DFT results

Within HSE06 on r²SCAN geometries, an O atom (bonded to 4 Zn; 2.81 Å from the defect) at an O vacancy (charge 0; the missing O was bonded to 2 Ga and 1 Zn; nearest metals Ga at 1.4 Å, Ga at 1.6 Å, Zn at 1.7 Å, Zn at 3.3 Å and Zn at 3.4 Å) in gallium zinc oxide (amorphous, 1 Ga per 5 Zn) (remark: such values missed their lab check; a learned potential made the glass) is found to have a ¹⁷O quadrupolar coupling constant C_Q of 1.71 MHz. Within ωB97X-D3(BJ), the reaction MoO2Cl2(g) + SiHCl3(g) → MoO2(SiCl3)Cl(g) + HCl(g) (remark: a species has a lower, rearranged form) is found to have an entropy of reaction at 298 K and 1 bar of -8.4 J/(mol K) and a ZPE contribution to the enthalpy of reaction of -7.4 kJ/mol. MoOBr3* → MoOBr2* + Br* on the Mo/N-terminated β-Mo2N(001) surface was studied in rev-vdW-DF2 (remark: this method puts whole depositions too far uphill), where its ΔE_rxn (species adsorbed separately) equals 0.12 eV. The reaction O-H* + Mo(NtBu)2(NMe2)2 → O-Mo(NtBu)(NHtBu)(NMe2)2* (Mo(NtBu)2(NMe2)2 = bis(tert-butylimido)bis(dimethylamido)molybdenum) on a-SiO2 slab with 4.1 surface OH per nm² (1.45 nm² cell) was studied in r²SCAN+rVV10 (remark: one patch of a glass that a learned potential made; the reference surface relaxed to a lower form; the slab has a lower form), where its length of the new H-N bond in the product equals 1.02 Å and its length of the new Mo-O bond in the product equals 2.34 Å. Within DFT (PBEsol), wurtzite Al0.75Sc0.25N with Be on 4.17% of the cation sites and O on 4.17% of the anion sites (stress-free, one quasi-random Al34Sc12Be2N46O2 cell) is found to have a clamped static relative permittivity perpendicular to the c axis of 9.50 and a static relative permittivity εr along c at constant strain of 12.94. gaseous MoCl4(NH2)⁺ (singlet, cation of: amidotetrachloromolybdenum) was studied in ωB97X-D3(BJ), where its shortest Mo–Cl bond length (central atom to ligand) equals 2.177 Å, its longest Mo–Cl distance from the central atom to a ligand equals 2.219 Å, its Mo-N internuclear distance equals 1.889 Å, its smallest Cl–Mo–Cl valence angle equals 94 degrees, its ∠(Cl–Mo–Cl)_max equals 164 degrees and its smallest chlorine–molybdenum–nitrogen angle equals 82 degrees. a 4-layer stack of MoS2 in AbA BcB AbA BcB stacking (sites lettered from the bottom, anions in capitals, doped by two symmetric gates, carriers at 300 K, atoms held fixed, steps are vacuum above minus below, each extrapolated to the plane midway between the outermost atoms) was studied in rev-vdW-DF2 (remark: the same calculation in r2SCAN+rVV10 missed its lab check), where its ΔV at nh = 3×10¹³ cm⁻² equals -61.0 mV, its ΔV at nh = 1×10¹³ cm⁻² equals -68.4 mV, its ΔV at nh = 0.3×10¹³ cm⁻² equals -65.6 mV, its potential step at charge neutrality equals -63.0 mV, its step in electrostatic potential with 0.3×10¹³ excess electrons per cm² equals -63.2 mV and its step in electrostatic potential with 1×10¹³ excess electrons per cm² equals -57.9 mV. Within r2SCAN meta-GGA, an O atom (bonded to 3 In; to 4 In without the defect; 2.56 Å from the defect) at an O vacancy holding one H (charge -1; as H on metal; the missing O was bonded to 3 In and 1 Ga; nearest metals In at 2.2 Å, In at 2.2 Å, Ga at 2.6 Å, In at 2.9 Å and In at 3.0 Å) in amorphous In-Ga-Zn oxide (In:Ga:Zn = 4:1:1) (remark: such values missed their lab check; a learned potential made the glass; metals trap two of the electrons, and in HSE06 such forms are almost never as stable as charge +1; includes a lasting rearrangement of the glass) is found to have a ¹⁷O quadrupolar coupling constant C_Q of 3.51 MHz and a ηQ of 0.77.